According to DFT-LDA, Ca₂PtPb (space group #123) has a volume of 23.4 Å³ per atom.

According to r2SCAN meta-GGA, CaTi(BO₃)₂ (space group #148) has an energy of formation of -3.04 eV per atom.

At the r2SCAN+rVV10 level, CsTlBi₂S₄ (space group #10) shows a net moment of 0.00 μB per atom.

At the r2SCAN, from the optical spectrum level, Y4NiCu3Si4 (space group P63/mmc) shows a plasma energy of the free electrons of 2.82 eV.

At the DFT (PBEsol) level, Ho₂MgTiO₆ (space group #11) shows an electronic permittivity of 4.96, a lowest optical vibration at Γ of 85 cm⁻¹, a highest vibration at Γ, with the longitudinal shift of 712 cm⁻¹ and a mean frequency of the polar vibrations of 170 cm⁻¹.

According to r2SCAN+D4, Hg2SCN (space group Cm) has a net moment of 0.00 μB per atom.

According to r2SCAN meta-GGA, BiSb₂Te (space group #166) has a computed band gap of 0.00 eV.

According to PBEsol with the coupling to phonons, Lu2RuTl (space group P4/mmm) has a Sommerfeld coefficient γ of 5.05 mJ/(mol K²).